Computed values

Crystal  Space group  Functional  Result
hexagonal gadolinium manganese boride GdMn<sub>3</sub>B<sub>2</sub>  P6/mmm  DFT (r2SCAN)  B<sub>0</sub> 106 GPa
orthorhombic CuSbF<sub>7</sub>  Imma  DFT-PBE  maximum local moment m<sub>max</sub> 0.65 μ_B; μ<sub>0M</sub> 0.00 T
cubic rubidium tin oxide Rb<sub>2</sub>Sn<sub>2</sub>O<sub>3</sub>  I2<sub>1</sub>3  r2SCAN+rVV10  ΔH<sub>f</sub> -1.6 eV/atom
tetragonal thallium tin fluoride Tl<sub>3</sub>SnF<sub>5</sub>  I4  DFT-PBEsol  calculated density 7.42 g/cm^3
cubic CeIn<sub>6</sub>Ga intermetallic  Fm-3m  DFT (r2SCAN)  calculated density 7.30 g/cm^3; E<sub>coh</sub> per atom 2.85 eV/atom; DOS at the Fermi level 0.67 per eV per atom
NaLiMg3Sn2  C2/m  DFT (r2SCAN)  magnetic moment 0.0 μB/atom
orthorhombic BaSiO<sub>3</sub>  Pnma  r2SCAN+rVV10  B<sub>0</sub> 59 GPa
C3H3S2Cl  Cmcm  r2SCAN+D4  calculated density 1.65 g/cm^3; formation energy ΔE<sub>cp</sub> relative to the most competing phases 167 meV atom⁻¹